Simulation summary

At the HSE06 level, V_O + N near the interface of a-Al2O3 on a-InGaZnO4 (5.1 Å from interface 2 on the amorphous Al2O3 side) (remark: one site in one model; shallow levels aren't counted; includes a wider rearrangement of the stack) shows a most stable defect charge state with the Fermi energy at the amorphous InGaZnO4 valence-band edge of 4 e and a stable charge state at the CBM of amorphous InGaZnO4 of -1 e.
According to TASK, V_O with added H near the a-SiO2/a-InGaZnO4 interface (model 2) (6.6 Å from interface 1 on the amorphous InGaZnO4 side) (remark: one site in one model; shallow levels aren't counted; the passivant doesn't stay bonded at the defect; includes a wider rearrangement of the stack; its depth differs with its charge) has a most stable defect charge state with the Fermi energy at the amorphous InGaZnO4 valence-band edge of 3 e and a stable charge state at the CBM of amorphous InGaZnO4 of 1 e.
At the HSE06 level, extra O atom at an interstitial site near the amorphous HfO2/amorphous InGaZnO4 interface (0.5 Å into the amorphous HfO2 from interface 1, bonded to 1 Hf + 1 O + 1 Zn at charge 0, bonded to 1 Hf + 1 In + 1 Zn at charge -2) (remark: one site in one model; shallow levels aren't counted; includes a wider rearrangement of the stack; its depth differs with its charge) shows a most stable defect charge state with the Fermi energy at the amorphous InGaZnO4 valence-band edge of 0.00 e and a stable charge state at the CBM of amorphous InGaZnO4 of -2 e.